Simulation summary

| Formula | System | Functional | Result |
|---|---|---|---|
| reactant complex of the gas-phase ligand exchange Ir(hfac)(CO)2 + BH3 → IrH(CO)2 + BH2OC(CF3)(CHC(CF3)(O)) | singlet; hfac: hexafluoroacetylacetonate | ωB97X-D3(BJ) | Ir-O internuclear distance for the bond broken in going from reactants to products 2.05 Å; Mayer bond order (MBO) of the Ir–O bond cleaved during the reaction 0.92; B-H internuclear distance for the bond broken in going from reactants to products 1.21 Å; Mayer bond order (MBO) of the B–H bond cleaved during the reaction 0.96; Ir-H bond distance (bond that forms during the reaction) 2.76 Å; Mayer bond index of the Ir-H bond that the reaction creates 0.00 |
| gas-phase Ir(hfac)(CO)2 + CH3OH ⟶ Ir(CH3O)(CO)2 + Hhfac | Hhfac: hexafluoroacetylacetone (enol), hfac: hexafluoroacetylacetonate | ωB97X-D3(BJ) | r(Ir–O) of the reacting bond in the first reactant 2.05 Å; Mayer's bond order for the reacting iridium-oxygen bond in the first-listed reactant 0.88; Hirshfeld stockholder charge of the first reactant's iridium atom 0.10 e; second reactant's reacting H–O bond length 0.96 Å; Mayer bond order of the reacting H-O bond in the second reactant 0.98 |